hexagonal Nb₄HgAlC₂ (space group P-6m2) / PET-OMat-S (machine-learned potential) (remark: without LO-TO splitting) / highest phonon wavenumber at q = 0 (without LO–TO splitting) 636 cm⁻¹
tetragonal BePb₃S₄ (space group I-42m) / mTASK / hole effective mass (harmonic mean over directions) 0.495 m_e